First-principles data

According to DFT-PBEsol, silicon atoms randomly occupying lutetium lattice sites in LuSi (space group Cmcm, orthorhombic) (6.2 per 100 lattice sites, or 12% of the Lu sites) (remark: many defects may have changed form on relaxing) has a smallest nearest-neighbour separation between lutetium atoms of 3.34 Å, a d_min(Lu–Si) of 2.69 Å and a smallest nearest-neighbour separation between silicon atoms of 2.23 Å.